[r2SCAN+rVV10] GaN with dual cation substitution by Li (12.5%) and Ta (12.5%) in the layered-hexagonal (h-BN-type) phase, layers held planar, zero pressure, one Ga₃₆Li₆Ta₆N₄₈ SQS (remark: not checked against measurements): cell length a = 3.352 Å, unit-cell parameter c = 4.639 Å
[BEEF-vdW on rev-vdW-DF2 geometries] clean Cu(110) single-crystal surface, ordered monolayer of the thiol C18H38S (R-SH → RS* + ½ H2, R = octadecyl), areal density 5.58 nm⁻², 1-molecule supercell (remark: not checked against measurements; without the metal adatoms that real thiolates bind; a thicker slab binds a little more weakly): SAM formation energy per molecule vs the unfunctionalized surface and gas-phase precursor (negative if exothermic) = -1.94 eV
[harmonic transition-state theory on RPBE//rev-vdW-DF2] reaction MoCp2* → Mo(cyclo[CCHCHCHCH])(Cp)* + H* on Si-terminated Mo3Si(110) (remark: an adsorbate's ring lies on the surface, and has nearly left its metal): 200 °C forward rate constant, log10(k/s⁻¹) = 12.4, 300 °C forward rate constant, log10(k/s⁻¹) = 12.6, 400 °C forward rate constant, log10(k/s⁻¹) = 12.8
[r2SCAN] amorphous In-Ga-Zn oxide (In:Ga:Zn = 3:1:2), 12 non-hydroxyl O atoms (those within 4 Å of the defect) at interstitial H (charge +1; as a hydroxyl; nearest metals Zn at 2.5 Å, In at 2.5 Å, In at 2.8 Å, In at 2.9 Å and Ga at 2.9 Å) (remark: not checked against measurements; a learned potential made the glass; without the cell's charged background, about 0.2 eV higher per unit of positive charge): mean O 1s binding energy shift in the initial-state approximation, relative to the same atoms without the defect = 0.10 eV